First-principles data

elemental silicon (Si), complex formed by fluorine at an interstitial site and oxygen at an interstitial site, charge 0, spin 1/2, about Cs symmetry, nucleus: Si with 3 Si at 2.31 to 2.33 Å and 1 F at 2.40 Å, with the most spin / r2SCAN on HSE06 geometries (remark: this charge is never the stable one) / atomic spin population (Voronoi partitioning): 0.365 electrons
4H-SiC [P63mc], C on Si's site next to a vacancy of Si, 4H polytype, charge -3, spin 1/2, on the hexagonal site of Si and the quasi-cubic site of Si, about Cs symmetry, nucleus: C with 4 Si at 1.87 to 1.91 Å, 2.91 Å from the atom with the most spin, mean of 2 alike / r2SCAN on HSE06 geometries / atomic spin population (Voronoi partitioning): 0.033 electrons
Si2N2O [Cmc21], Zn on Si's site, charge -1, spin 1/2, about C1 symmetry, nucleus: Si with 1 O at 1.62 Å and 3 N at 1.71 to 1.73 Å, 1.73 Å from the atom with the most spin, the higher in isotropic coupling's size of 2 such / DD-PBE0 on HSE06 geometries / atomic spin population (Voronoi partitioning): 0.000 electrons
alpha-quartz silicon(IV) oxide, complex formed by an aluminum-for-silicon substitution and hydrogen at an interstitial site, charge -1, spin 1/2, about C1 symmetry, nucleus: Si with 4 O at 1.57 to 1.63 Å, 3.52 Å from the atom with the most spin / DD-PBE0 on HSE06 geometries (remark: this charge is never the stable one) / atomic spin population (Voronoi partitioning): 0.003 electrons
baddeleyite-type hafnium(IV) oxide, nickel-for-hafnium substitution, charge -1, spin 1/2, about C1 symmetry, nucleus: Ni with 6 O at 1.86 to 2.22 Å, part of the defect and with the most spin / PBEsol on HSE06 geometries (remark: the ground state is unsure) / atomic spin population (Voronoi partitioning): 0.770 electrons
β-trisilicon tetranitride, complex formed by a carbon-for-silicon substitution and a carbon-for-silicon substitution, charge -1, spin 1/2, about C1 symmetry, nucleus: Si with 4 N at 1.72 to 1.76 Å, 2.77 Å from the atom with the most spin / r2SCAN on HSE06 geometries (remark: this charge is never the stable one) / atomic spin population (Voronoi partitioning): 0.018 electrons
zinc-blende Si0.5Ge0.5, complex formed by a germanium vacancy defect and fluorine at an interstitial site, an ordered alloy, charge -1, spin 1, about Cs symmetry, nucleus: F with 1 Si at 1.63 Å, part of the defect, 2.84 Å from the atom with the most spin / r2SCAN on HSE06 geometries / atomic spin population (Voronoi partitioning): 0.050 electrons